DFT results

According to Boltzmann equation in r2SCAN+rVV10, HgSb8Zn3 (P2_1, no. 4) (temperature: 300) has a r2SCAN BTE lattice thermal conductivity at 300 K, averaged over x, y and z of 2.54 W/mK, a lowest principal lattice thermal conductivity at 300 K from the phonon Boltzmann equation with r2SCAN force constants of 2.29 W/mK, a lattice thermal conductivity anisotropy ratio κ_max/κ_min at 300 K (BTE, r2SCAN) of 1.18, a mean fractional phonon linewidth at T = 300 K from r²SCAN Boltzmann transport calculations of 1.38 % and a wave-like tunneling fraction of the lattice thermal conductivity at 300 K from the Boltzmann transport equation with r2SCAN of 3.11 %.